DFT results

[r²SCAN+U] (10-17) NiMn(BO3)2 surface (space group R-3) (remark: may be polar): surface energy = 1.25 J/m²